formula  space group  case  functional  remark  result  lab value
Ti2Co3Al  P4/mmm  -2.25% (001) biaxial strain, out-of-plane dimension fixed  MACE-MPA-0 (machine-learned potential)  -  strain energy 16.07 meV/atom; direction-averaged in-plane stress σ_ip (positive for tension) -9.385 GPa  -
SbSO  I4/mmm  -  LDA  -  ΔE_f -1.06 eV atom⁻¹  -
TiTcPdAl  F-43m  -  r²SCAN  -  V/N 14.4 Å3/atom  -
VRuCoIn  P4mm  -  AM05  doubtful: it includes the strain energy of another functional's geometry  ΔE_f -0.11 eV atom⁻¹  -
NbOBrI2  C2/m  at 2 GPa  SevenNet-l3i5+D3(BJ) (machine-learned potential)  -  V/N 26.5 Å3/atom  -
Mg2Ni2Si3  C2/m  -  r²SCAN  -  a-axis lattice constant 9.181 Å; unit-cell parameter b 3.770 Å; unit-cell parameter c 6.288 Å; density ρ 4.279 g/cm3; mean nearest-neighbour (NN) spacing 2.375 Å; lattice parameter β (conventional cell) 116.8 deg  -
Al3Mo5  Imm2  -  EAM (force field)  doubtful: it relaxed to a cell whose proportions differ from the given one's by over 8%  bulk modulus K 154 GPa  -
SrAg4Zn  P-6m2  -  optB88-vdW  -  calculated band gap 0.00 eV  -
cinnabar (HgS)  P3221  +1.5% shear strain between [1-100] and [11-20]  SCAN0  -  calculated direct band gap 3.424 eV  unstrained HgS (red HgS, P3121): band gap 2.1 eV
monoclinic ScOF  P21/c  +2% biaxial strain in the (001) plane  GGA-PBEsol  -  conduction-band effective mass 2.51 m₀  -
ZrRuFeGe  F-43m  -  vdW-DF-C09  -  ΔE_f -0.46 eV atom⁻¹  -
TiCoNi2Al4  P4/mmm  -  HSE  doubtful: it includes the strain energy of another functional's geometry  ΔE_f -0.47 eV atom⁻¹  -
Li3PSe4  I-42m  -  vdW-DF3-opt1  -  bulk modulus K 30 GPa  -
HI3  P21/m  at 4.5 GPa  rev-vdW-DF2  -  V/N 27.9 Å3/atom  -
PtInSi  P4/nmm  -  GGA-PBEsol  -  average DOS within approximately ±0.2 eV of the Fermi level 0.325 states/eV per atom  -
Ta4ZnTlC2  P-6m2  -  PET-OMAD-S (machine-learned potential)  -  V/N 14.7 Å3/atom  -
Co4NiPt3  Cm  -  MACE-MPA-0 (machine-learned potential)  without LO-TO splitting  highest phonon wavenumber at q = 0 (without LO–TO splitting) 266 1/cm  -
SrPb2Te3  P-3m1  -  GGA-PBEsol  -  C13 33.14 GPa; C33 61.07 GPa; C44 38.57 GPa; polycrystalline Poisson's ratio ν (Hill average) 0.262; polycrystalline longitudinal sound velocity 3.205 km s⁻¹; aggregate shear-wave velocity V_S 1.820 km s⁻¹  -
YCo2NiGa4  R-3m  -1.5% [0001] uniaxial strain  r²SCAN  -  average DOS within approximately ±0.2 eV of the Fermi level 0.526 states/eV per atom; strain energy 1.606 meV/atom; uniaxial stress (tension positive) -2.316 GPa  -
Mg3ScTe4  Cmmm  -  GGA-PBEsol  -  ΔE_f -0.88 eV atom⁻¹  -
CaMg5Ga2  Immm  -  GGA-PBEsol  -  V/N 22.6 Å3/atom  -
Nb3W3Mo2  Cmm2  +1% uniaxial strain along [100]  SevenNet-l3i5 (machine-learned potential)  -  strain energy 0.895 meV/atom; uniaxial stress (tension positive) 1.702 GPa  -
Sb2S2Se  R-3m  -  HSE06+D3  -  a-axis lattice constant 3.907 Å; unit-cell parameter c 28.75 Å; density ρ 5.067 g/cm3; mean nearest-neighbour (NN) spacing 2.712 Å  -
Mg3BeN2O  P4/mmm  -  HISS  doubtful  directional harmonic mean hole mass ⟨1/m_h*⟩⁻¹ 1.095 m₀  -